DFT results

wurtzite AlSb in P63mc, at 600 K by r2SCAN+rVV10 → lattice thermal conductivity (κl) along [100] 18 W/(m·K), κL,b 18 W/(m·K), phonon thermal conductivity parallel to c 18 W/(m·K)
bismuth gold oxide BiAuO3 in Pbcm, no. 57, for T = 300 K by r²SCAN → κL 1.7 W/(m·K), lattice thermal conductivity without isotope scattering 1.7 W/(m·K), lattice thermal conductivity at a grain size of 100 nm 1.5 W/(m·K), lattice thermal diffusivity 0.72 mm²/s, ρc_v 2.29 MJ/(m³ K), heat-capacity-weighted anharmonic linewidth (% of frequency) 5.2
AlGeP in P3m1, no. 156, for T = 600 K by r²SCAN → lattice thermal conductivity (κl) along [100] 24 W/(m·K), κL,b 24 W/(m·K), phonon thermal conductivity parallel to c 14 W/(m·K)
zinc aluminum sulfide Zn3Al2S6 in R3, no. 146, for T = 300 K by r²SCAN → κL 11 W/(m·K), lattice thermal conductivity without isotope scattering 12 W/(m·K), lattice thermal conductivity at a grain size of 100 nm 4.2 W/(m·K), lattice thermal diffusivity 6.4 mm²/s, ρc_v 1.75 MJ/(m³ K), heat-capacity-weighted anharmonic linewidth (% of frequency) 1.2